Al_Zr point defect close to the interface of amorphous ZrO$_2$ on amorphous Al$_2$O$_3$, within a-ZrO$_2$, 4.7 Å beyond interface 1, first shell of 6 O
functional: HISS
remark: one site in one model; shallow levels aren't counted
thermodynamically stable charge state with E$_F$ at the valence band maximum of amorphous ZrO$_2$: 1 e
thermodynamically stable charge state for E$_F$ at the a-ZrO$_2$ CBM: -1 e